| Compound | System | Method | Remark | Smallest-magnitude principal value of the ⁶⁹Ga hyperfine tensor [MHz] | ⁶⁹Ga A-tensor eigenvalue of intermediate magnitude [MHz] | Principal value of A(⁶⁹Ga) with the greatest magnitude [MHz] |
|---|---|---|---|---|---|---|
| GaN (gallium nitride) | Ga-site Li paired with N-site As, charge -1, spin 1/2, about C3v symmetry, nucleus: Ga with 3 N at 1.93 to 1.95 Å and 1 As at 2.30 Å, 2.3 Å from the atom with the most spin, mean of 3 alike | DFT-HSE06 | the isotropic part lacks core polarization | 8.56 | -13.1 | -13.3 |